Computed values

Task: estimate the transition-state theory on r2SCAN+rVV10 result for tetrakis(dimethylamido)hafnium adsorbed on a full inhibitor layer of benzotriazole (bound by benzotriazole + OH* → C6H4N3* + H2O; 2.1 per nm²), less one molecule per cell, on amorphous SiO2 with 4.1 OH/nm² (1.45 nm² of surface per supercell) (remark: not checked against measurements; one patch of a glass that a learned potential made; the reference layer relaxed to a lower form; the slab has a lower form; with estimated vibrations).
Answer: Arrhenius parameter E_a of molecular desorption at 250 °C 0.89 eV, log10 of the desorption prefactor of the molecularly adsorbed species in s⁻¹ at 250 °C 20.8, log10 of the first-order rate constant for molecular desorption in s⁻¹ at 150 °C 10.1 and log10 of the first-order rate constant for molecular desorption in s⁻¹ at 250 °C 12.2